DFT results

crystal	case	method	remark	transition-state energy relative to the adsorbed reactant [eV]	activation barrier for the back reaction starting from separately adsorbed products [eV]
reaction HCOOH* → HCO* + OH* on Rh(111) precovered with 1.9 acac per nm²	1.57 nm² cell, acac: acetylacetonate	optB88-vdW//rev-vdW-DF2	the same calculation in rev-vdW-DF2 missed its lab check on clean surfaces' barriers	0.37	0.41